Calculated properties

| Formula | System | Theory | Remark | Result |
|---|---|---|---|---|
| otherwise Cl-covered Si(001)-2×1 | reaction Br* + H* → HBr(g) (recombinative desorption) at the two atoms of one dimer (Ge-Br and Ge-H), 2.36 nm² cell | RPBE//r²SCAN+rVV10 | r2SCAN+rVV10 missed its lab check on barriers | activation energy 1.47 eV; reverse barrier from the adsorbed products 0.12 eV; maximum rise in energy from any state to a later one on the full reaction and desorption profile 1.48 eV |
| a-SiO₂ slab with 4.1 surface OH per nm² | reaction O-H* + SiHCl3 → O-SiHCl2* + HCl, 1.45 nm² surface unit cell | HSE06-D3(BJ)//r²SCAN+rVV10 | r2SCAN+rVV10 missed its lab check on barriers; one patch of a glass that a learned potential made; the adsorbed and transition states count from slightly different forms of the surface; the reference surface relaxed to a lower form; the slab has a lower form | activation barrier relative to the adsorbed state 0.93 eV |
| a-HfO₂ slab with 6.7 surface OH per nm² | reaction O-H* + SnCl4 → O-SnCl3* + HCl, 1.19 nm² surface unit cell | r²SCAN+rVV10 | this method missed its lab check on barriers; a lower path may exist; one patch of a glass that a learned potential made; the saddle may be that of another motion | activation barrier relative to the adsorbed state 1.50 eV; TS energy relative to separated reactants -0.74 eV |
| F-terminated m-ZrO₂(1̄11) (18.0 F nm⁻²) | ligand transfer F* + AlCl3 → Cl* + AlFCl2, which hands Cl to a top Zr atom (originally bonded to 5 F and 3 O), surface unit cell of 1.33 nm² | RPBE//r²SCAN+rVV10 | r2SCAN+rVV10 missed its lab check on barriers; a higher saddle may lie on the way; the starting site has a lower form; the surface is metastable, as it has a lower form | E_a from the adsorbed state 0.97 eV; TS energy relative to separated reactants 1.18 eV; reverse barrier from the adsorbed products 0.05 eV; effective activation energy E_a,eff (largest uphill climb from any state to a later one, desorption included) 1.18 eV |